DFT results

We ran DFT-r2SCAN on NdAuSb (space group P6_3/mmc, hexagonal) and found that its plasma frequency is 0.84 eV, its root-mean-square Fermi velocity is 4.08 ×10⁵ m/s, its interconnect figure of merit ρλ is 327 ×10⁻¹⁶ Ω m², its ωp,min is 0.73 eV, its highest plasma frequency ωp in any direction is 0.88 eV and its ρ0λ along the best axis is 297 ×10⁻¹⁶ Ω m².
We ran r2SCAN+rVV10 shifted to the HSE06 gap on C8H14N6S2Zn (space group P-1) and found that its calculated absorption threshold measured from the band-gap energy is 0.16 eV, its direct absorption onset at α = 10 μm⁻¹ is 2.66 eV, its coefficient of direct absorption for 589 nm light is 0.00 per μm and its maximum theoretical PV efficiency for a 0.5-micrometer-thick absorber (direct absorption only) is 8.5 %.
We ran DFT-r2SCAN on LaCu4Al (space group Cmmm, orthorhombic) and found that its optical dielectric constant (real part, 633 nm) is -9.8 and its imaginary part of the dielectric function at 633 nm is 9.1.
When K2BiF8 (space group C2/m, monoclinic) is calculated with DFT-r2SCAN, the effective mass of electrons at an angle of 18° to the crystallographic c axis is 32 mₑ.
We ran DFT-HSE06 on Rb2AgBr3 (space group Pnma) and found that its calculated band gap is 4.0 eV.
When Mg5Pd6Si (space group Cmmm, orthorhombic) is calculated with DFT-r2SCAN, the volume-normalised absorption cross-section of a small spherical particle in water over 400–700 nm is 34 μm²/μm³ and the volume-normalised absorption cross-section of a small spherical particle in water over 700–1350 nm is 2.9 μm²/μm³.
When Hf6Pt7Al16 (space group Fm-3m, cubic) is calculated with DFT-r2SCAN, the Hf 5d orbital occupancy per atom is 3.2, the hafnium 5d band centre (filled states only, Fermi level at zero) is -2.04 eV, the Pt 5d orbital occupancy per atom is 9.0, the platinum 5d band centre (filled states only, Fermi level at zero) is -4.85 eV, the Al 3p orbital occupancy per atom is 2.3 and the aluminum 3p band centre (filled states only, Fermi level at zero) is -4.31 eV.
We ran r2SCAN+U on PuOF2 (space group C2/c, monoclinic) and found that its average atomic basin volume of plutonium from Bader analysis is 16.2 Å^3, its average atomic basin volume of oxygen from Bader analysis is 15.2 Å^3 and its average atomic basin volume of fluorine from Bader analysis is 16.6 Å^3.
When HfZr5Si4 (space group P4/m, tetragonal) is calculated with DFT-r2SCAN, the ΔEf is -0.9 eV/atom.
When CeGdCu2O2Se2 (space group P4mm, tetragonal) is calculated with DFT-r2SCAN, the principal EFG component Vzz at the Gd site is 15.6 ×10²¹ V/m², the Gd quadrupolar asymmetry parameter ηQ is 0.06, the absolute value of eQV_zz/h at the gadolinium nucleus is 478 MHz, the highest-frequency Gd NQR line is 239 MHz, the principal EFG component Vzz at the Cu site is 0.49 ×10²¹ V/m² and the Cu quadrupolar asymmetry parameter ηQ is 0.09.
When PdPt2Bi (space group Imma, orthorhombic) is calculated with DFT-r2SCAN, the Bi 6p orbital occupancy per atom is 2.9 and the bismuth 6p band centre (filled states only, Fermi level at zero) is -4.92 eV.
We ran r2SCAN+rVV10 on C8H16CuF6N4O4V (space group P2/c, monoclinic) and found that its ΔEf is -0.8 eV/atom.
When MgRhTeO6 (space group P-31c, trigonal) is calculated with DFT-r2SCAN, the plasma frequency is 1.23 eV, the root-mean-square Fermi velocity is 1.37 ×10⁵ m/s, the interconnect figure of merit ρλ is 48.5 ×10⁻¹⁶ Ω m², the ωp,min is 0.80 eV, the highest plasma frequency ωp in any direction is 1.39 eV and the ρ0λ along the best axis is 39.8 ×10⁻¹⁶ Ω m².
We ran r2SCAN+rVV10 shifted to the HSE06 gap on C7H10S2 (space group Fdd2, orthorhombic) and found that its a-axis refractive index at 589 nm is 1.80, its refractive index n along [010] at λ = 589 nm is 1.74 and its RI at 589 nm (along c) is 1.77.
We ran r2SCAN+U on SrPuF5 (space group C2/c, monoclinic) and found that its largest on-site spin moment (sphere-integrated) is 4.45 Bohr magnetons.
We ran DFT-r2SCAN on ZrCu6Al6 (space group Immm) and found that its single-crystal elastic constant C11 is 224 GPa, its single-crystal elastic constant C12 is 70.1 GPa, its single-crystal elastic constant C13 is 92.6 GPa, its single-crystal elastic constant C22 is 298 GPa, its single-crystal elastic constant C23 is 57.1 GPa and its single-crystal elastic constant C33 is 270 GPa.
When Au3InGaSn (space group P2_1/m, monoclinic) is calculated with DFT-r2SCAN, the unscreened Drude plasma energy is 6.43 eV, the lowest principal unscreened plasma frequency is 6.08 eV, the lowest plasmon excitation energy is 11.16 eV, the quasi-static Q_LSPR (−ε1/ε2) at 633 nm is 1.2, the percentage of solar radiation absorbed by an opaque slab is 19 % and the fraction of daylight transmitted by a 10-nm-thick film is 17 %.
When C18H14O4S3 (space group P21) is calculated with r2SCAN + SOC, the Eg (r2SCAN+SOC) is 2.63 eV.
We ran DFT-r2SCAN on Cs3Er(PO4)2 (space group P-3m1, trigonal) and found that its mean atomic volume is 17 Å³/atom.
When Rb4TeI7 (space group C2/m, monoclinic) is calculated with r2SCAN+rVV10, the average atomic basin volume of rubidium from Bader analysis is 30.8 Å^3, the average atomic basin volume of tellurium from Bader analysis is 40.2 Å^3 and the average atomic basin volume of iodine from Bader analysis is 54.2 Å^3.
When CuMgPdO4 (space group Imma) is calculated with DFT-HSE06, the magnitude of the largest Cu magnetic moment within atomic spheres is 0.75 Bohr magnetons and the magnitude of the largest O magnetic moment within atomic spheres is 0.13 Bohr magnetons.
When LaMn4Si2 (space group P42/mnm) is calculated with DFT-r2SCAN, the net magnetization is 0.0 μ_B/atom.
When MgGaAlTe4 (space group I-4, tetragonal) is calculated with r2SCAN+rVV10 shifted to the HSE06 gap, the ordinary refractive index at 589 nm is 2.90 and the RI at 589 nm (along c) is 2.93.
We ran r2SCAN + SOC on C12H14N4O5 (space group P-1, triclinic) and found that its magnitude of the valence-band spin splitting is 0.00 meV, its spin-splitting parameter α of the valence band is 0.00 eV Å, its conduction-electron spin splitting is 0.00 meV and its conduction-band spin-splitting constant α is 0.00 eV Å.